Calculated properties

LiMoO2(AsO4) in P2_1; DFT-r2SCAN; hole effective mass along a 1.1 m_0; m*h,b 4.2 m_0
Na3SmTm2O6 in C2/m; DFT-r2SCAN; m*h,b 2.9 m_0; hole effective mass along a 2.9 m_0; effective hole mass along the ab-plane normal 4.3 m_0
Ca5Co2Sc2O12 in C2; r2SCAN+U; m*h,b 5.3 m_0; hole effective mass at 6 degrees from the crystallographic a direction 6.4 m_0; effective hole mass along a direction tilted 6° from the normal to the a–b plane 8.4 m_0
Ge2PoO6 in P-31m; DFT-r2SCAN; in-plane (ab) hole effective mass 0.75 m_0; mh* (∥ c) 0.47 m_0